First-principles data

Task: estimate the DFT (r2SCAN) result for interstitial B at the Σ11 (113)[1-10] symmetric tilt grain boundary in fluorite CoSi2 (most stable site, one solute atom per 0.94 nm²).
Answer: nearest Co neighbor distance of the B solute 2.05 Å, nearest Si neighbor distance of the B solute 2.10 Å, atoms-in-molecules (AIM) charge of the B solute atom -1.36 e and Voronoi volume of the B solute 10.6 Å^3

Task: estimate the r2SCAN+rVV10 result for the reaction O-H* + SiH4 → O-SiH3* + H2 (first ligand exchange) on α-cristobalite SiO2(101) with 4.9 single Si-OH groups per nm² (1.63 nm² slab cell).
Answer: TS distance between the two H atoms that become bonded 1.21 Å, TS distance between the Si and O atoms that become bonded 1.84 Å, R(O-H) in the transition-state geometry, bond broken 1.10 Å, R(Si-H) in the transition-state geometry, bond broken 1.77 Å and νi(TS), lower bound 1073 cm⁻¹

Task: estimate the HSE06+rVV10 on r2SCAN+rVV10 geometries result for one Rh atom adsorbed on a freestanding 1H-MoS2 monolayer bearing one upper-surface V_S, at 4% biaxial tension (at its adsorption site for approach from above, sheet supercell of 80 atoms).
Answer: HOMO energy referenced to vacuum at the atom-bearing face -6.04 eV and ε_LUMO relative to E_vac on the atom's side -4.96 eV

Q: What does r2SCAN ΔSCF on r2SCAN+rVV10 geometries give for a surface Ru atom (bonded to 9 Ru, and to Cl of the adsorbate; level with the adsorbate-free surface's top heavy atom; one of 6 alike) beside reacted Cl2 (split into 2 × Cl (on Ru)) on clean Ru(0001) (adsorbate coverage of 0.99 per nm²) (remark: other products may be lower)?
A: The Ru 3d5/2 core-level binding energy (CLBE, Fermi-level reference, aligned to one measured peak) is 279.69 eV, the XPS chemical shift of Ru 3d5/2 from the substrate component is -0.30 eV, the initial-state contribution to the Ru 3d5/2 core-level shift relative to the substrate peak is -0.24 eV and the final-state component of the Ru 3d5/2 CLS (referenced to the substrate line) is -0.06 eV.

Q: What does DD-PBE0 on HSE06 geometries give for the vacancy–hydrogen complex (Vac_Ga–H_i) in IGZO in P2/m, no. 10 (Ga and Zn ordered in rows, charge -1, spin 1/2, about C1 symmetry, nucleus: In with 6 O at 2.12 to 2.26 Å, 4.76 Å from the atom with the most spin) (remark: this charge is never the stable one)?
A: The NQCC of ¹¹⁵In is 185 MHz and the local spin population from Voronoi analysis is 0.000 electrons.

Q: What does ωB97M-V/SMD//B3LYP-D4 with no outer waters give for the [Ru(C7H4O3)(H2O)4]⁺ cation in water (octahedral, doublet, ligand bound by 1 carboxyl O and 1 phenolic O; ligand, in any protonation state: salicylate)?
A: The intrinsic atomic orbital (IAO) charge of the Ru atom is 1.35 e, the intrinsic atomic orbital charge on the salicylate ligand is -1.17 e, the average net charge per water ligand from IAO population analysis is 0.20 e, the net atomic charge of the most positive H from IAO population analysis is 0.446 e and the spin population on Ru is 0.86.

Q: What does HSE06 on r2SCAN geometries give for an O atom (bonded to 1 In and 2 Ga; 3.32 Å from the defect) at an O vacancy (charge +2; the missing O was bonded to 4 In; nearest metals In at 2.0 Å, In at 2.2 Å, In at 2.5 Å, Ga at 3.2 Å and In at 3.5 Å) in amorphous In-Ga oxide (In:Ga = 1:2) (remark: such values missed their lab check; a learned potential made the glass; includes a lasting rearrangement of the glass; the sign means little, as η is near 1)?
A: The ¹⁷O NMR quadrupolar coupling parameter C_Q is 4.49 MHz.

Q: What does ωB97M-V//ωB97X-D3(BJ) give for gaseous RuOBr3 (name: tribromooxoruthenium)?
A: The weight of Br-centered 4p orbitals in the vertical-ionization hole orbital is 48 %, the weight of Ru-centered 4d orbitals in the vertical-ionization hole orbital is 47 %, the weight of O-centered 2p orbitals in the vertical-ionization hole orbital is 4 % and the RMS radius of the vertically ionized orbital is 1.9 Å.

Task: estimate the LAK on r2SCAN geometries result for Ga-doped SiGe (F-43m, 3.7×10²⁰ cm⁻³, 1.56% of Ge sites substituted) (ordered alloy, periodically repeated neutral dopants, lattice constants fixed at the undoped r2SCAN values, no SOC) (remark: the same calculation in HSE06 missed its lab check).
Answer: theoretical bandgap shift upon doping, measured between the host-like band edges -0.039 eV

Task: estimate the hybrid DFT (HSE06) result for a vacancy of O next to a vacancy of Si in Si2N2O in Cmc21 (charge -1, spin 1/2, about C1 symmetry, nucleus: Si with 1 O at 1.63 Å and 3 N at 1.69 to 1.76 Å, 1.69 Å from the atom with the most spin) (remark: the isotropic part lacks core polarization).
Answer: ²⁹Si principal hyperfine coupling constant (smallest in magnitude) 27.6 MHz, ²⁹Si hyperfine parameter A2 (principal values ordered by magnitude) 34.0 MHz and ²⁹Si HF tensor principal value Aii (largest in magnitude) 35.0 MHz

Q: What does rev-vdW-DF2 give for BHCl2 adsorbed on Mo(111) (remark: this method missed its lab check on binding energies)?
A: The harmonic Gibbs free energy of adsorption at 10 Pa and 200 °C is -1.26 eV, the harmonic Gibbs free energy of adsorption at 10 Pa and 300 °C is -1.00 eV and the harmonic Gibbs free energy of adsorption at 10 Pa and 400 °C is -0.75 eV.

Q: What does r2SCAN+rVV10 give for the reaction Si-OH + H2O → Si-OH + H2O of one molecule with one Si-OH bond in non-crystalline SiO2 with 1 mol of OH per 6 mol of Si (simulation cell Si36O75H6) (scission of one typical 1.61 Å bond, first shell of attacked Si: 4 O, of departing O: 1 H + 1 Si, O-centered angle involving this bond 127°) (remark: this method missed its lab check on reaction energies; the glass is a bond-switching model; an exchange, so it measures only a rearrangement of the glass)?
A: The net reaction energy (zero at infinitely separated molecule and glass, byproduct evolved as free gas, exothermic negative) is 0.00 eV.

Task: estimate the transition-state theory on ωB97M-V//PBE0-D3(BJ) result for the gas-phase reaction Co(iPr-amd)2 + NH3 → Co(NH2)(iPr-amd) + HiPr-amd (iPr-amd: N,N'-diisopropylacetamidinato) (remark: not checked against measurements; the saddle lies below the separated products; the reactants first form a complex; the barrier from the reactants' complex may be much higher).
Answer: log10(k_obs/s⁻¹) under pseudo-first-order conditions, 100 Pa co-reactant, 200 °C -1.2, log10(k_obs/s⁻¹) under pseudo-first-order conditions, 100 Pa co-reactant, 300 °C 0.9 and log10(k_obs/s⁻¹) under pseudo-first-order conditions, 100 Pa co-reactant, 400 °C 2.0

Q: What does HISS give for Ti on Si's site in diamond cubic Si in Fd-3m (net spin 0 μB at charge 0 and 1 μB at charge -1) (remark: such values missed their lab check)?
A: The vertical transition energy for radiative electron capture, initial charge state 0 is 0.40 eV, the vertical absorption energy for exciting an electron from the defect at charge -1 to the conduction band is 0.47 eV, the vertical optical emission energy, defect to valence band, charge -1 before capture is 0.95 eV and the vertical optical ionization energy, hole to the valence band, initial charge state 0 is 1.02 eV.

Q: What does scalar-relativistic LDA give for an isolated neutral F–K atom pair (most stable electronic state found, E = 0 for the dissociated atoms) (remark: not checked against measurements)?
A: The interaction energy at a separation of 0.9 Å is 47.66 eV, the interaction energy at a separation of 1 Å is 29.03 eV, the interaction energy at a separation of 1.1 Å is 18.04 eV, the interaction energy at a separation of 1.2 Å is 10.87 eV, the interaction energy at a separation of 1.3 Å is 5.647 eV and the interaction energy at a separation of 1.4 Å is 1.725 eV.

Q: What does hybrid DFT (HSE06) give for a ruthenium atom occupying a hafnium lattice site (Ru_Hf) in baddeleyite-type hafnia (charge +1, spin 3/2, about C1 symmetry, nucleus: O with 1 Ru at 1.93 Å and 2 Hf at 2.11 Å, 1.93 Å from the atom with the most spin)?
A: The ¹⁷O A-tensor eigenvalue of smallest magnitude is -2.11 MHz, the intermediate-magnitude principal value of the ¹⁷O hyperfine tensor is 4.38 MHz, the oxygen-17 hyperfine interaction tensor eigenvalue farthest from zero is -13.2 MHz and the core-polarisation term of the isotropic ¹⁷O HFCC is 3.71 MHz.

Task: estimate the r2SCAN+rVV10 result for atomic Cl adsorbed on bare hexagonal La2O3(0001) (coverage 0.83 per nm²).
Answer: closest bonding distance of adsorbate Cl to surface La 2.98 Å

Task: estimate the a collision-limit estimate on ωB97M(2)//PBE0-D3(BJ) result for the gas-phase reaction YCp3(PMe3) → YCp3 + PMe3 (remark: not checked against measurements).
Answer: log10 k∞ (s⁻¹), upper bound, 200 °C 8.8, log10 k∞ (s⁻¹), upper bound, 300 °C 10.5 and log10 k∞ (s⁻¹), upper bound, 400 °C 11.7

Task: estimate the DFT (r2SCAN) result for an O atom (bonded to 4 In; 3.89 Å from the defect) at an O vacancy (charge 0; the missing O was bonded to 3 In; nearest metals In at 1.7 Å, In at 1.8 Å, In at 2.8 Å, In at 3.3 Å and In at 3.7 Å) in amorphous In-Zn oxide (In:Zn = 2:1) (remark: not checked against measurements; a learned potential made the glass; with the core hole its sign may differ).
Answer: O 1s binding energy shift without final-state effects, relative to the O average in the defect-free film 0.33 eV and initial-state O 1s core-level binding energy shift relative to the same atom in the defect-free structure -0.15 eV

Task: estimate the harmonic transition-state theory on optB88-vdW//rev-vdW-DF2 result for CHCHNH(a) → CHCHN(a) + H(a) on the Si-terminated (111) face of NiSi2 (remark: the same calculation in rev-vdW-DF2 missed its lab check on barriers).
Answer: log10 of the rate constant of the forward reaction in s⁻¹ at 200 °C 1.4, log10 of the rate constant of the forward reaction in s⁻¹ at 300 °C 3.4, log10 of the rate constant of the forward reaction in s⁻¹ at 400 °C 4.8 and log10 of the backward rate constant in site⁻¹ s⁻¹ at 300 °C and unit coverages 7.4

Q: What does RPBE give for fluorite-type platinum dialuminide (remark: not checked against measurements)?
A: The ρ₀λ figure of merit in the constant-mean-free-path approximation is 8.42 ×10⁻¹⁶ Ω m².

Task: estimate the ωB97M-V//ωB97X-D3(BJ) result for the gas-phase protolysis Ru(C2H5)Cp(CO)2 + HI → Ru(C2H5)I(CO)2 + CpH.
Answer: Eckart transmission coefficient for the highest-energy transition state at 100 °C 1.1, Eckart transmission coefficient for the highest-energy transition state at 200 °C 1.1, Eckart transmission coefficient for the highest-energy transition state at 300 °C 1.1 and Eckart transmission coefficient for the highest-energy transition state at 400 °C 1

Q: What does PBE0-D3(BJ)//ωB97X-D3(BJ) give for gaseous MnCl(CO)5 (name: pentacarbonylchloromanganese) (remark: not checked against measurements)?
A: The adiabatic electron affinity EA_ad is 1.59 eV and the first VDE of the corresponding monoanion is 2.39 eV.

Q: What does rev-vdW-DF2 give for CH3N adsorbed on Si-terminated ZrSi2(021) (axes c < a < b) (remark: this method missed its lab check)?
A: The formation energy relative to CH4(g), NH3(g) and H2(g) is -0.14 eV.